DFT results

Compound, Space group, Theory, ΔH_f [eV per atom]
Cu13Si2, No. 2, r²SCAN, -0.03